amorphous Si0.57Zr0.17Al0.14Ti0.12O1.93 | DFT-r2SCAN (remark: a learned potential made the glass) | static dielectric constant 7.09
amorphous Al0.69Si0.23Ca0.08O1.575 | DFT-r2SCAN (remark: a learned potential made the glass) | static dielectric constant 7.30
amorphous B0.44Si0.42Zr0.14O1.78 | DFT-r2SCAN (remark: a learned potential made the glass) | static dielectric constant 5.27
amorphous HfYZrOxNy (Hf:Y:Zr = 53:38:9, O:N = 77:23) | DFT-r2SCAN (remark: a learned potential made the glass) | static dielectric constant 21.2